First-principles data

When Hf2MgSc2 (space group R-3m) is calculated with DFT-r2SCAN, the volume is 23.4 Å^3/atom.